Computed values

1. diamond (C), Ge_{C}–Hᵢ center, total spin moment of 1 μB in the 0 charge state and 0 μB in the -1 charge state, with a metastable structure in the 0 charge state: HISS + one-dimensional multiphonon theory with HSE06 coupling (remark: the pair isn't bound at some charges; other routes probably dominate; such values missed their lab check badly, and real capture can be far faster) σn(T = 300 K) for direct multiphonon capture of an electron at a defect of charge 0 1.4e-24 cm²
2. beta-Si3N4 (space group P63/m), Al on Si's site next to Si on N's site, on the N site with 3 Si neighbours at a mean 1.73 Å, net spin 1 μB at charge +1 and 0 μB at charge 0: r²SCAN + one-dimensional multiphonon theory with HSE06 coupling (remark: one charge is never the lowest (negative U); the pair isn't bound at some charges; such values missed their lab check badly, and real capture can be far faster) σp (direct multiphonon, 300 K, q = 0) 4e-17 cm²